DFT results

crystal & symmetry & functional & maximum magnetic moment on an individual atom [Bohr magnetons] & μ$_{0M}$ [T] & lowest energy among non-FM spin configurations, referenced to FM [meV per magnetic atom] \\
\hline
InCrTeO$_6$ & P$\bar{3}$1c, no. 163 & r²SCAN & 2.38 & 0.00 & -8 \\